When an YB2/3C-SiC(001) stack is calculated with r2SCAN with HSE06 band edges (remark: this method failed its lab check), the n-type Schottky barrier height is 0.56 eV and the p-type Schottky barrier height is 1.66 eV.

When a Ni3Ge/6H-SiC(000-1) stack is calculated with r2SCAN with HSE06 band edges (remark: this method failed its lab check), the n-type Schottky barrier height is 0.77 eV and the p-type Schottky barrier height is 2.14 eV.

When a Pt2Si/GaSb(110) stack is calculated with r2SCAN with HSE06 band edges (remark: this method failed a lab check: a barrier's change between two contacts on one III–V crystal; this method failed a lab check: a barrier's change between two nitrides or other such compounds on Si or Ge), the n-type Schottky barrier height is 0.25 eV and the p-type Schottky barrier height is 0.28 eV.

When cubic Ge(111) covered by hexagonal Hf2S(0001) is calculated with r2SCAN+rVV10 with HSE06 band edges (remark: this method failed a lab check: a barrier's change between two metals on one substrate), the n-type Schottky barrier height is 0.56 eV and the p-type Schottky barrier height is 0.11 eV.

When a ScNi2Ga/6H-SiC(0001) stack is calculated with r2SCAN with HSE06 band edges (remark: this method failed its lab check), the n-type Schottky barrier height is 0.87 eV and the p-type Schottky barrier height is 2.03 eV.

We ran r2SCAN with HSE06 band edges on a NbPt2/ZnSe(001) stack (remark: this method failed its lab check) and found that its n-type Schottky barrier height is 1.65 eV and its p-type Schottky barrier height is 0.64 eV.

When P63/mmc Pm(0001) on P42/nmc HfO2(101) is calculated with r2SCAN+rVV10 with HSE06 band edges (remark: this method failed a lab check: a barrier's change between two metals on one substrate; 4f levels left out), the n-type Schottky barrier height is 0.34 eV and the p-type Schottky barrier height is 5.96 eV.

We ran r2SCAN+rVV10 with HSE06 band edges on pyrochlore La2Zr2O7(110) covered by rhombohedral LiPb(11-20) (remark: this method failed a lab check: a barrier's change between two metals on one substrate) and found that its n-type Schottky barrier height is 1.71 eV and its p-type Schottky barrier height is 3.84 eV.

We ran r2SCAN+rVV10 with HSE06 band edges on orthorhombic K2Se3(010) covered by tetragonal TiAl3(001) (remark: this method failed a lab check: a barrier's change between two metals on one substrate) and found that its n-type Schottky barrier height is 0.18 eV and its p-type Schottky barrier height is 1.30 eV.

When a TaSi2/H-terminated diamond(111) stack is calculated with r2SCAN with HSE06 band edges (remark: this method failed its lab check), the n-type Schottky barrier height is 4.74 eV and the p-type Schottky barrier height is 0.55 eV.

We ran r2SCAN with HSE06 band edges on a Cr3Ge/GaN(10-10) stack (remark: this method failed its lab check) and found that its n-type Schottky barrier height is 1.10 eV and its p-type Schottky barrier height is 2.06 eV.

When Zr(0001) on Mg-ended KMgF3(001) (cubic perovskite structure) is calculated with r2SCAN+rVV10 with HSE06 band edges, the n-type Schottky barrier height is 3.27 eV.

When orthorhombic Ca2Ga2O5(010) covered by cubic CoSi2(110) is calculated with r2SCAN+rVV10 with HSE06 band edges (remark: this method failed a lab check: a barrier's change between two metals on one substrate), the n-type Schottky barrier height is 0.90 eV and the p-type Schottky barrier height is 3.11 eV.

We ran r2SCAN+rVV10 with HSE06 band edges on the CuZn(110)–baddeleyite-structured HfO2(111) interface and found that its n-type Schottky barrier height is 1.75 eV.

We ran r2SCAN with HSE06 band edges on TiAl3 on SiGe(110) (remark: this method failed its lab check) and found that its n-type Schottky barrier height is 0.50 eV and its p-type Schottky barrier height is 0.53 eV.

We ran r2SCAN with HSE06 band edges on a Ti5Si3/3C-SiC(001) stack (remark: this method failed its lab check) and found that its n-type Schottky barrier height is 0.46 eV and its p-type Schottky barrier height is 1.76 eV. As measured, Ti5Si3 on SiC (α) has a Schottky barrier for electrons of 0.9 eV (n-type, polycrystalline silicide contact).